DFT results

Formula  Case  Theory  Remark  Result
α-cristobalite SiO2(101) with 4.9 single silanols per nm²  band of the O-H stretch of weakly hydrogen-bonded OH bonded to Si (the higher in wavenumber of 2 such; 2 modes per cell) at the reacting site before the step O-H* + BCl3 → O-BCl2* + HCl, 1.6 nm² cell  GGA-PBEsol  not checked against measurements  I_IR per cell (E ⊥ surface) 3.4 km/mol
otherwise H-passivated Ge(001)-(2×1) surface  band of the umbrella of GeH3 bonded to Ge (one mode per cell) at the reacting site before the step GeH3* → GeH* + H2(g) (at the two atoms of one dimer (Ge-GeH3 and Ge-H)), 2.6 nm² cell  rev-vdW-DF2  not checked against measurements  I_IR per cell (E ⊥ surface) 110 km/mol
β-Si3N4(10-10) with 4.5 NH2 and 4.5 NH per nm²  band of the wag of NH2 bonded to Hf and Si (mixed with the symmetric N-C stretch of CH3 bonded to N; one mode per cell) at the reacting site after the step N-H* + Hf(NMe2)4 → N-Hf(NMe2)3* + HNMe2, 1.3 nm² cell  rev-vdW-DF2  not checked against measurements; the product may have lower forms  I_IR per cell (E ⊥ surface) 86 km/mol
bare AlN(10-10)  band of the antisymmetric N-C stretch of CH3 bonded to N (one mode per cell) at the reacting site after the step SiMe3(NMe2) → SiMe3* + NMe2*, 0.9 nm² cell  GGA-PBEsol  not checked against measurements; the product may have lower forms; rough, from few k-points  integrated IR absorption intensity per cell, summed over both in-plane polarisations 150 km/mol